Calculated properties

BaMgPt2Sn [I-4m2, No. 119] by r²SCAN → number of 5p electrons per barium atom in filled states 6.0, centre of gravity of the occupied Ba 5p states with respect to the Fermi energy -13.43 eV, number of 5d electrons per platinum atom in filled states 9.3, centre of gravity of the occupied Pt 5d states with respect to the Fermi energy -3.20 eV, number of 5s electrons per tin atom in filled states 1.6, centre of gravity of the occupied Sn 5s states with respect to the Fermi energy -7.66 eV
Y3Mg2Ni2 [Cmmm] by r²SCAN → number of 4d electrons per yttrium atom in filled states 2.3, centre of gravity of the occupied Y 4d states with respect to the Fermi energy -1.56 eV, number of 3d electrons per nickel atom in filled states 8.9, centre of gravity of the occupied Ni 3d states with respect to the Fermi energy -1.86 eV
Mn6Ga2CN [Fm-3m] by r²SCAN → number of 2p electrons per carbon atom in filled states 3.5, centre of gravity of the occupied C 2p states with respect to the Fermi energy -5.43 eV, number of 2p electrons per nitrogen atom in filled states 4.4, centre of gravity of the occupied N 2p states with respect to the Fermi energy -6.26 eV
C18H9Cl3N6O3 [P-1, No. 2] by r2SCAN+rVV10 → number of 2p electrons per carbon atom in filled states 2.5, mean energy of the filled carbon 2p states measured from the valence band edge -5.33 eV, number of 1s electrons per hydrogen atom in filled states 0.7, mean energy of the filled hydrogen 1s states measured from the valence band edge -5.92 eV, number of 2p electrons per oxygen atom in filled states 4.2, mean energy of the filled oxygen 2p states measured from the valence band edge -4.96 eV
Ti4CoGa3 [P4/mmm, No. 123] by r²SCAN → number of 3d electrons per titanium atom in filled states 3.0, centre of gravity of the occupied Ti 3d states with respect to the Fermi energy -1.63 eV, number of 3d electrons per cobalt atom in filled states 7.8, centre of gravity of the occupied Co 3d states with respect to the Fermi energy -2.34 eV, number of 4s electrons per gallium atom in filled states 1.1, centre of gravity of the occupied Ga 4s states with respect to the Fermi energy -6.94 eV
CaPt2GaGe [P4/nmm, No. 129] by r²SCAN → number of 4s electrons per germanium atom in filled states 1.5, centre of gravity of the occupied Ge 4s states with respect to the Fermi energy -9.14 eV, number of 4p electrons per germanium atom in filled states 2.9, centre of gravity of the occupied Ge 4p states with respect to the Fermi energy -4.05 eV
MgHfPtCu [F-43m, No. 216] by r²SCAN → number of 5d electrons per hafnium atom in filled states 3.3, centre of gravity of the occupied Hf 5d states with respect to the Fermi energy -2.78 eV, number of 5d electrons per platinum atom in filled states 9.0, centre of gravity of the occupied Pt 5d states with respect to the Fermi energy -4.00 eV, number of 3d electrons per copper atom in filled states 9.7, centre of gravity of the occupied Cu 3d states with respect to the Fermi energy -3.29 eV
SrMg10Pd2 [Fmmm] by r²SCAN → number of 4d electrons per palladium atom in filled states 9.7, centre of gravity of the occupied Pd 4d states with respect to the Fermi energy -3.12 eV
C15H14O4 [P-1, No. 2] by r2SCAN+rVV10 → number of 2p electrons per carbon atom in filled states 2.8, mean energy of the filled carbon 2p states measured from the valence band edge -4.16 eV, number of 1s electrons per hydrogen atom in filled states 0.6, mean energy of the filled hydrogen 1s states measured from the valence band edge -5.17 eV, number of 2p electrons per oxygen atom in filled states 4.7, mean energy of the filled oxygen 2p states measured from the valence band edge -3.50 eV
CaRuRhP2 [I-4m2, No. 119] by r²SCAN → number of 4d electrons per ruthenium atom in filled states 7.5, centre of gravity of the occupied Ru 4d states with respect to the Fermi energy -3.26 eV, number of 4d electrons per rhodium atom in filled states 8.4, centre of gravity of the occupied Rh 4d states with respect to the Fermi energy -3.83 eV, number of 3p electrons per phosphorus atom in filled states 3.6, centre of gravity of the occupied P 3p states with respect to the Fermi energy -5.34 eV
NaAgC2 [P4/mmm, No. 123] by r²SCAN → number of 4d electrons per silver atom in filled states 9.7, mean energy of the filled silver 4d states measured from the valence band edge -3.42 eV, number of 2p electrons per carbon atom in filled states 3.3, mean energy of the filled carbon 2p states measured from the valence band edge -3.01 eV
Bi2O2S [P-3m1, No. 164] by r²SCAN → number of 3p electrons per sulfur atom in filled states 4.8, mean energy of the filled sulfur 3p states measured from the valence band edge -1.72 eV
Ba2Ir3SbO12 [C2, No. 5] by r²SCAN → number of 5p electrons per antimony atom in filled states 1.0, mean energy of the filled antimony 5p states measured from the valence band edge -5.68 eV, number of 2p electrons per oxygen atom in filled states 4.9, mean energy of the filled oxygen 2p states measured from the valence band edge -3.70 eV
LaRh2SnP [P4/nmm, No. 129] by r²SCAN → number of 5s electrons per tin atom in filled states 1.3, centre of gravity of the occupied Sn 5s states with respect to the Fermi energy -7.86 eV, number of 5p electrons per tin atom in filled states 2.6, centre of gravity of the occupied Sn 5p states with respect to the Fermi energy -2.91 eV, number of 3p electrons per phosphorus atom in filled states 3.5, centre of gravity of the occupied P 3p states with respect to the Fermi energy -4.04 eV
SrPd2Zn3 [Cmcm, No. 63] by r²SCAN → number of 4d electrons per palladium atom in filled states 9.6, centre of gravity of the occupied Pd 4d states with respect to the Fermi energy -3.24 eV, number of 3d electrons per zinc atom in filled states 10, centre of gravity of the occupied Zn 3d states with respect to the Fermi energy -7.41 eV
NdCuOTe [P4/nmm, No. 129] by r²SCAN → number of 5s electrons per tellurium atom in filled states 1.7, mean energy of the filled tellurium 5s states measured from the valence band edge -11.85 eV, number of 5p electrons per tellurium atom in filled states 4.8, mean energy of the filled tellurium 5p states measured from the valence band edge -3.38 eV